Calculated properties

hexagonal ScTi2Zn6 (10-10) surface (P6/mmm), 19.1 Å thick layer | PBEsol | γ_surf: 1.8 J m⁻²
tetragonal AgCu4 (110) surface (P4/mmm), 7.6 Å thick layer | r2SCAN+SOC | work function φ: 4.5 eV
BaSrF2, thin film exposing the (11-20) face, film thickness ~9 Å, plane indexed on the ordered lattice | PBEsol | average DOS within approximately ±0.2 eV of the Fermi level: 0.332 states/eV per atom
hexagonal Sc4ZnN3 (P63/mmc) | MACE-MPA-0 (machine-learned potential) | elastic stiffness c44: 68.19 GPa | Poisson's ratio (Hill): 0.194
tetragonal CuBO2 (110) surface (I-42d), 12.2 Å thick layer | HISS | EA: 2.4 eV
triclinic Sc3Si5 (P1), neutral Sc monovacancy (V_Sc) (10-fold site), 32-atom supercell, Si-rich conditions | r2SCAN | defect formation energy: 2.0 eV
orthorhombic iron disilicide, W atom occupying a Fe lattice site (W_Fe) (site 2 of 2), substitution level 1/8 | LDA | calculated largest eigenvalue gap in the neighborhood of the Fermi level: 0.307 eV | calculated HOMO-LUMO gap: 0.307 eV; vs experiment: undoped FeSi2 (Cmce): band gap = 0.88 eV (thermal gap, extrapolated to 0 K, intrinsic resistivity)
monoclinic PdBr3 (C2/m), ultrathin sheet, 2-layer stack | HSE06+D3(BJ) | work function φ: 6.0 eV
tetragonal Zr5Ti3N8 (P4/mmm), Nb atom occupying a Zr lattice site (Nb_Zr) (site 3 of 3), doped with 10% niobium | LDA | average DOS within approximately ±0.4 eV of the Fermi level: 0.401 states/eV per atom
tetragonal TiFe3Al2 (101) surface (P4/mmm), 10.9 Å thick layer | r2SCAN (remark: doubtful: it includes the strain energy of another functional's geometry) | γ_surf: 2.3 J m⁻²
CaCo2Si2, thin film exposing the (100) face, t ≈ 10 Å, outermost Co atoms replaced with Ni | HISS | work function φ: 3.9 eV
A15 Nb3Pt (Pm-3n), Pb atom occupying a Nb lattice site (Pb_Nb), substitution level 1/24 | MS-PBEl (remark: doubtful: it includes the strain energy of another functional's geometry) | substitutional energy: 1.3 eV
Sr4Ni3PdIn4 (Pm) | r2SCAN | D_calc: 6.378 g cm⁻³ | average nearest-neighbor distance: 2.863 Å | unit-cell parameter a: 7.529 Å | lattice parameter b: 4.511 Å | unit-cell parameter c: 8.374 Å | lattice angle β of the conventional cell: 90.40 degrees
monoclinic MgNi2O4 (C2/m), neutral O monovacancy (V_O) (site 2 of 3), 28-atom simulation cell, with respect to the elemental phases | PBEsol | defect formation energy: 2.4 eV
rhombohedral BaSrPdAl (11-20) surface (R3m), 11.0 Å thick layer | HSE06 (remark: doubtful: it includes the strain energy of another functional's geometry) | γ_surf: 0.5 J m⁻²
Sc9Al3O2 (P-3m1), Sn substituting for Al (site 1 of 2), 1 in 6 | HISS | average DOS within approximately ±0.4 eV of the Fermi level: 0.734 states/eV per atom